Simulation summary

RPBE run on Ac2Pd2Pb(201) slab (P4/mbm, No. 127) finished: RPBE-calculated adsorption energy E_ads for CH3 = 0.74 eV
DD-r²SCANH run on MgTiN2 (Fd-3m, No. 227) finished: theoretical energy band gap = 0.9 eV
DFT (r2SCAN) run on HfZnGa2 (P42/mmc, No. 131) finished: bulk modulus B = 116 GPa
DFT (r2SCAN) run on TiTaMo(010) slab (Cm, No. 8) finished: surface energy γ = 2.3 J/m^2
r²SCANh run on La16ZnPdIn14O48 (P-1, No. 2) finished: theoretical energy band gap = 3.0 eV
DFT (r2SCAN) run on In18WN20 (Pmn21, No. 31), interstitial Cu (Cu_i) (remark: may include the filling of a band) finished: binding energy Eb of one inserted Cu atom = 0.27 eV
DFT (r2SCAN) run on Ca3Pd2C12 (R-3m, No. 166) finished: theoretical density = 3.79 g/cm^3, energy above the lowest-energy combination of other phases = 31 meV atom⁻¹, atomisation energy per atom = 6.40 eV per atom, Fermi-level density of states = 0.29 per eV per atom
hybrid DFT (HSE06) run on Sr3PdO4 (Pmmm, No. 47) finished: theoretical energy band gap = 2.0 eV
DFT (r2SCAN) run on coesite (silica) (C2/c, No. 15) finished: donor level depth EC − ED (hydrogenic model) = 328.14 meV, orbit radius of a donor electron in the hydrogenic model = 4.5 Å, static dielectric constant for point-charge screening = 5.1
DFT (r2SCAN) run on ErCuO2 (P63/mmc) finished: theoretical density = 7.38 g/cm^3, energy above the lowest-energy combination of other phases = 25 meV atom⁻¹
DFT (r2SCAN) run on Li2Zn3S4 (P-42m, No. 111) finished: bulk modulus B = 63 GPa
r²SCAN+rVV10 run on LiGdHg16Be2Se20(110) slab (P-4, No. 81) finished: surface energy γ = 0.4 J/m^2
DFT (r2SCAN) run on C14 Laves phase Mo2Ni3Si finished: mean energy for a set of vacant lattice sites = 2.30 eV
r²SCANh run on CsCa8Ga8GeTa3Si6O42 (P1, No. 1) finished: net magnetic moment μ = 0.0 μB per atom
DFT (r2SCAN) run on KSc2Hf5N8 (R-3m, No. 166) finished: G-modulus = 130 GPa, Young's modulus = 319 GPa
DFT (r2SCAN) run on EuYPd6 (P4/mmm, No. 123) finished: bulk modulus B = 124 GPa
DFT (r2SCAN) run on Ga6SbIO14F2(010) slab (C2/m, No. 12) finished: ionisation energy I at the semilocal level = 8.25 eV, E_vac − E_CBM (semilocal DFT) = 6.73 eV
DFT (r2SCAN) run on Tl2GeO3 (Cmce) finished: G-modulus = 12 GPa, Young's modulus = 30 GPa
DFT (r2SCAN) run on Cu7Se4 (Pnma) finished: G-modulus = 19 GPa, Young's modulus = 52 GPa
DFT (r2SCAN) run on weberite-type Ag2Te2O7 finished: theoretical density = 6.84 g/cm^3, energy above the lowest-energy combination of other phases = -1 meV atom⁻¹, atomisation energy per atom = 3.51 eV per atom, Fermi-level density of states = 0.09 per eV per atom
DFT (r2SCAN) run on Ni4PtB3 (I4/mcm, No. 140) finished: net magnetic moment μ = 0.0 μB per atom
DFT (r2SCAN) run on Sc2Zr3H4S2 (I4/mmm) finished: E_form = -1.0 eV per atom
DFT (PBEsol) run on NaYZr2N4 (R-3m, No. 166), neutral missing N atom (V_N) finished: change in net spin moment caused by a single vacancy = 0.00 μ_B
hybrid DFT (HSE06) run on Sr2WO5 (Pnma) finished: net magnetic moment μ = 0.0 μB per atom
DFT (r2SCAN) run on LiAlSi2N4 (Pc, No. 7), neutral missing N atom (V_N), μ_N at the N-rich limit finished: defect formation enthalpy ΔHf = 5.7 eV
r²SCAN+rVV10 run on Cu2BeSiO4 (I-42m), (110) surface finished: IP = 5.1 eV
DFT (r2SCAN) run on LiSr2TeF3 (P4/nmm) finished: bulk modulus B = 53 GPa
DD-r²SCANH with spin-orbit coupling run on ZnAl2SiN4 (Cm) finished: theoretical energy band gap = 6.0 eV
hybrid DFT (HSE06) run on LaSc(BO3)2 (R-3, No. 148) finished: E_form = -3.2 eV per atom
r²SCAN+rVV10 run on Sb3AsTe2 (P-3m1, No. 164) finished: theoretical energy band gap = 0.0 eV
DFT (r2SCAN) run on LaAgZn6Al4Ta4O24 (P23, No. 195) finished: theoretical density = 7.47 g/cm^3, atomisation energy per atom = 5.85 eV per atom
DFT (r2SCAN) run on lutetium bismuthide(10-10) slab (P63/mmc, No. 194) (remark: on (10−10), N next to Lu, H to Bi) finished: r2SCAN final-state (FS) energy of NH3 split into neighbouring adsorbates = -1.40 eV